DFT results

Q: What does CCSD(T)//ωB97X-D3(BJ) give for the gas-phase dissociation CoCl(OH) → Co(OH) + Cl (remark: not checked against measurements)?
A: The energy required to break the bond at T = 0 K is 4.58 eV.

Task: estimate the ωB97M-V//ωB97X-D3(BJ) result for the reaction SiFI3(g) → SiFI2(g) + I(g) (remark: not checked against measurements).
Answer: energy required to break the bond at T = 0 K 2.97 eV

Task: estimate the B2GP-PLYP-D3(BJ)//ωB97X-D3(BJ) result for the gas-phase dissociation AlCl2(OSiMe3) → AlCl2 + OSiMe3 (remark: not checked against measurements).
Answer: energy required to break the bond at T = 0 K 5.78 eV

Task: estimate the r2SCAN-D4//ωB97X-D3(BJ) result for the reaction SiFClI2(g) → SiFI2(g) + Cl(g) (remark: not checked against measurements).
Answer: energy required to break the bond at T = 0 K 4.41 eV

Task: estimate the r2SCAN-D4//ωB97X-D3(BJ) result for the reaction TiHCl(g) → TiH(g) + Cl(g) (remark: not checked against measurements).
Answer: energy required to break the bond at T = 0 K 4.85 eV

Q: What does PBE0-D3(BJ)//ωB97X-D3(BJ) give for the gas-phase dissociation ZnMeI → ZnI + CH3 (remark: not checked against measurements)?
A: The energy required to break the bond at T = 0 K is 2.95 eV.

Q: What does CCSD(T)//ωB97X-D3(BJ) give for the reaction ZrI4(g) → ZrI3(g) + I(g) (remark: not checked against measurements)?
A: The energy required to break the bond at T = 0 K is 3.36 eV.

Q: What does CCSD(T)//ωB97X-D3(BJ) give for the gas-phase dissociation PhNO2 → C6H4NO2 (SMILES O=[N+]([O-])c1[c]cccc1) + H (parent molecule: nitrobenzene) (remark: not checked against measurements)?
A: The energy required to break the bond at T = 0 K is 4.92 eV.

Q: What does CCSD(T)//ωB97X-D3(BJ) give for the reaction SO2Cl(g) → SO2(g) + Cl(g) (remark: not checked against measurements)?
A: The energy required to break the bond at T = 0 K is 0.33 eV.

Task: estimate the CCSD(T)//ωB97X-D3(BJ) result for the reaction WO2H2(g) → WO2H(g) + H(g) (remark: not checked against measurements; some of this molecule's thresholds have a large triples correction).
Answer: energy required to break the bond at T = 0 K 3.46 eV

Task: estimate the CCSD(T)//ωB97X-D3(BJ) result for the gas-phase dissociation GaMe(OAc) → GaMe + OAc (remark: not checked against measurements).
Answer: energy required to break the bond at T = 0 K 3.15 eV

Q: What does CCSD(T)//ωB97X-D3(BJ) give for the SnH3 + SiH3 dissociation channel of the isolated SnH3(SiH3) molecule (remark: not checked against measurements)?
A: The energy required to break the bond at T = 0 K is 2.83 eV.

Q: What does r2SCAN-D4//ωB97X-D3(BJ) give for the gas-phase dissociation GeF(OH)3 → GeF(OH)2 + OH (remark: not checked against measurements)?
A: The energy required to break the bond at T = 0 K is 4.21 eV.

Q: What does CCSD(T)//ωB97X-D3(BJ) give for the reaction RuOF2(g) → RuF2(g) + O(g) (remark: not checked against measurements; some of this molecule's thresholds have a large triples correction)?
A: The energy required to break the bond at T = 0 K is 4.27 eV.

Q: What does B2GP-PLYP-D3(BJ)//ωB97X-D3(BJ) give for the gas-phase dissociation SnMe3(iPr) → SnMe3 + iPr (remark: not checked against measurements)?
A: The energy required to break the bond at T = 0 K is 2.64 eV.

Q: What does CCSD(T)//ωB97X-D3(BJ) give for the Ir(CO) + SiH3 dissociation channel of the isolated Ir(SiH3)(CO) molecule (remark: not checked against measurements; includes a large, rough spin-orbit shift)?
A: The energy required to break the bond at T = 0 K is 2.92 eV.

Task: estimate the CCSD(T)//ωB97X-D3(BJ) result for the Ag–Br bond in gas-phase AgBr (remark: not checked against measurements; includes a large, rough spin-orbit shift).
Answer: energy required to break the bond at T = 0 K 2.75 eV

Q: What does r2SCAN-D4//ωB97X-D3(BJ) give for the gas-phase dissociation SnH3(NMe2) → SnH2(NMe2) + H (remark: not checked against measurements)?
A: The energy required to break the bond at T = 0 K is 2.79 eV.

Task: estimate the PBE0-D3(BJ)//ωB97X-D3(BJ) result for the gas-phase dissociation dmamp → (CH3)2NCH2C(CH3)2 + O (parent molecule: 1-dimethylamino-2-methyl-2-propoxyl radical) (remark: not checked against measurements).
Answer: energy required to break the bond at T = 0 K 3.92 eV

Task: estimate the B2GP-PLYP-D3(BJ)//ωB97X-D3(BJ) result for the gas-phase dissociation AsH2(NMe2) → AsH(NMe2) + H (remark: not checked against measurements).
Answer: energy required to break the bond at T = 0 K 2.76 eV

Q: What does ωB97M-V//ωB97X-D3(BJ) give for the gas-phase dissociation RuHCl → RuCl + H (remark: not checked against measurements; a ground state's spin is unsure)?
A: The energy required to break the bond at T = 0 K is 2.25 eV.

Q: What does ωB97M-V//ωB97X-D3(BJ) give for the V–O bond in gas-phase VO (remark: not checked against measurements; unsure, as CCSD(T) disagrees; a ground state's spin is unsure)?
A: The energy required to break the bond at T = 0 K is 6.05 eV.

Q: What does r2SCAN-D4//ωB97X-D3(BJ) give for the gas-phase dissociation CH2SH → H2CS + H (parent molecule: sulfanylmethyl radical) (remark: not checked against measurements)?
A: The energy required to break the bond at T = 0 K is 2.09 eV.

Task: estimate the CCSD(T)//ωB97X-D3(BJ) result for the B(NH2)2 + NH2 dissociation channel of the isolated B(NH2)3 molecule (remark: not checked against measurements).
Answer: energy required to break the bond at T = 0 K 5.33 eV

Task: estimate the PBE0-D3(BJ)//ωB97X-D3(BJ) result for the gas-phase dissociation AlH3(py) → AlH2(py) + H (py: pyridine) (remark: not checked against measurements).
Answer: energy required to break the bond at T = 0 K 3.19 eV

Task: estimate the CCSD(T)//ωB97X-D3(BJ) result for the gas-phase dissociation TiMe3 → TiMe2 + CH3 (remark: not checked against measurements).
Answer: energy required to break the bond at T = 0 K 2.87 eV

Q: What does B2GP-PLYP-D3(BJ)//ωB97X-D3(BJ) give for the SnH + SiH3 dissociation channel of the isolated SnH(SiH3) molecule (remark: not checked against measurements)?
A: The energy required to break the bond at T = 0 K is 2.19 eV.

Task: estimate the ωB97M-V//ωB97X-D3(BJ) result for the gas-phase dissociation InCl(NH2) → InCl + NH2 (remark: not checked against measurements).
Answer: energy required to break the bond at T = 0 K 0.93 eV

Q: What does B2GP-PLYP-D3(BJ)//ωB97X-D3(BJ) give for the gas-phase dissociation TaCl2(OMe) → TaCl(OMe) + Cl (remark: not checked against measurements; a ground state's spin is unsure)?
A: The energy required to break the bond at T = 0 K is 4.75 eV.

Q: What does r2SCAN-D4//ωB97X-D3(BJ) give for the gas-phase dissociation HMe-amd → CH3NHCNCH3 + CH3 (parent molecule: N,N'-dimethylacetamidine) (remark: not checked against measurements)?
A: The energy required to break the bond at T = 0 K is 3.47 eV.

Task: estimate the r2SCAN-D4//ωB97X-D3(BJ) result for the gas-phase dissociation GeMe2(NH2) → GeMe(NH2) + CH3 (remark: not checked against measurements).
Answer: energy required to break the bond at T = 0 K 1.46 eV

Task: estimate the CCSD(T)//ωB97X-D3(BJ) result for the reaction SiBrI2(g) → SiBrI(g) + I(g) (remark: not checked against measurements).
Answer: energy required to break the bond at T = 0 K 1.41 eV